HSE06 gives Li substituting for Pd in MgRh2PdB in P2/m (1 in 6) a density of states within about 0.4 eV of the Fermi level of 0.523 states/eV per atom.